Computed values

clean Cu(111) surface versus an a-SiO₂ surface with 4.1 OH groups per nm², initial uptake of Hf(NO3)4 with no inhibitor, precursor partial pressure 10 Pa / transition-state theory on r2SCAN+rVV10 (no better than guessing on published processes) (remark: this method missed its lab check on sticking probabilities; first steps on ideal surfaces, not a film's selectivity; one patch of a glass that a learned potential made; the limits are for a further step that takes 1 s or no time; the slab has a lower form; this approach missed its lab check on selectivity; uptake on Cu(111) may be too high) / lower bound on log10(r_uptake on Cu(111) / r_uptake on SiO₂) at 150 °C 0.0 / maximum log10 ratio of uptake rates, Cu(111) over SiO₂, at 150 °C (upper bound) 1.8